DFT results

SiBOF5 (P2_1/m, #11); r2SCAN+rVV10; formation energy: -3.1 eV per atom
Cs8CrO5N9F (P1, #1); r2SCAN+rVV10; formation energy: -1.1 eV per atom
Li2BON (Pmmn); r2SCAN; formation energy: -1.6 eV per atom
Zn3Ti2N4 (R3m); r2SCAN; formation energy: -0.8 eV per atom
Ag2Ba2Te3 (R-3m, #166); r2SCAN; formation energy: -1.2 eV per atom
WFeBi2 (Pm); r2SCAN+rVV10; formation energy: 0.1 eV per atom
Y3Fe4Si6 (Cmmm); r2SCAN; formation energy: -0.6 eV per atom
Pt4Co12N3 (I4/mmm, #139); r2SCAN; formation energy: 0.0 eV per atom